Simulation summary

[r²SCAN] SnF3 in Fm-3m: net spin moment = 0.00 Bohr magnetons per atom
[r²SCAN] zirconium zinc phosphide (Zr7ZnP8) in Fm-3m: net spin moment = 0.00 Bohr magnetons per atom